| crystal | symmetry | functional | formation enthalpy [eV/atom] |
|---|---|---|---|
| Au2InGaTe4 | #121 | OFR2 | -0.22 |